α-cristobalite SiO₂(101) surface with 4.9 single silanol groups/nm², reaction Y-O-H* + AlMe3 → Y-O-AlMe2* + CH4 (next cycle's ligand exchange; following O-H* + YCp3 → O-Y(C5H5)2* + CpH and then O-Y(C5H5)2* + H2O → O-Y(C5H5)(OH)* + CpH and then O-Y(C5H5)(OH)* + H2O → O-Y(OH)2* + CpH; the grafted Y is bonded to three O and one OH of the surface), 1.63 nm² cell by rev-vdW-DF2//r2SCAN+rVV10 (remark: r2SCAN+rVV10 missed its lab check on barriers; a surface group had already gained or lost an atom, unlike in the equation; the starting fragment isn't quite the equation's) → activation energy E_a measured from the adsorbed state 1.08 eV, saddle-point energy relative to the reactant asymptote -0.75 eV, transition-state energy relative to the adsorbed products 1.64 eV
the reaction Ir(hfac)(CO)2* → Ir(CO)2* + hfac* on Ir(211) precovered with 5.5 CH3 per nm², 1.82 nm² cell, hfac: hexafluoroacetylacetonate by rev-vdW-DF2 (remark: this method missed its lab check on clean surfaces' barriers) → forward activation barrier from the adsorbed reactant 0.48 eV, energy of the activated complex relative to the reactant in the gas phase -2.17 eV, ΔE_a,app (covered − clean), with gas-phase reference states 1.73 eV
partially Cl-substituted Ge(100)-(2×1) with one OH and one H per dimer and all OH on the same side of the row, 3.1 OH nm⁻² exchanged for Cl, 1.28 nm² cell by r2SCAN+rVV10 → total number of ruptured back bonds in the cell 0
heterostructure of SiO₂ on 4H-SiC with (112̄0) substrate orientation, Si atom (bonded to 2 O at 1.65 to 1.66 Å, 1 C at 1.89 Å and 1 Si at 2.33 Å; 1.6 Å from the defect's centre; 0.7 Å into the amorphous SiO2 from the interface) at an O vacancy (charge 0; 2.0 Å into the amorphous SiO2 from the interface) in a stack by r2SCAN ΔSCF on HSE06 geometries (remark: atoms' shifts narrowly missed their lab check; one small model of the interface; the frozen core made Si's shifts 12% too large in test molecules) → Si 2p core-level shift (CLS) referenced to the same atom in the defect-free cell -0.82 eV
W–O bond-breaking reaction of the WO₃ model cluster WO₂(OH)-OWO₂OH with AcOH in water, 3 further explicit waters, etchant at 1 mol/L, a path on which the metal first binds the new group by ωB97M-V/C-PCM//B3LYP-D4 (remark: this method missed its lab check; the metal has fewer neighbors than in many solids, so may react far more easily than its film; the metal may hold too few waters; ωB97M-V's barriers on metals are below measured ones; forms with a further bridge, which can be much lower, were left out) → ΔG‡(25 °C, largest rise from reactants or any earlier minimum) 38.2 kJ mol⁻¹, decadic logarithm of the Eyring–Polanyi rate per bond in s⁻¹ at 25 °C with etchant at 1 mol dm⁻³ 6.1
In-Ga-Zn oxide (amorphous, 5:1:6 metal atomic ratio), O atom (bonded to 1 In, 1 Ga and 1 Zn; 3.06 Å from the defect) at interstitial H (charge -1; as a hydroxyl; nearest metals Zn at 2.6 Å, In at 2.7 Å, Ga at 2.8 Å, Zn at 2.8 Å and In at 2.8 Å) by r2SCAN meta-GGA (remark: such values missed their lab check; a learned potential made the glass; it may ionize in a larger cell; metals trap two of the electrons, and in HSE06 such forms are almost never as stable as charge +1) → NQCC C_Q for ¹⁷O 4.24 MHz, electric field gradient asymmetry parameter 0.64
gas-phase dissociative electron attachment e⁻ + Te(NEtMe)2 → Te(NEtMe)⁻ + NEtMe by r2SCAN-D4//ωB97X-D3(BJ) (remark: not checked against measurements) → E_th (thermochemical, 0 K) -0.11 eV
orthorhombic TiSi₂ [Fddd], freestanding NW (wire axis ∥ [100], D = 2.03 nm), with a the shortest axis and c the longest, 111 atoms per repeat, as Ti37Si74 by r2SCAN meta-GGA → N(E_F) 0.460 states/(eV atom)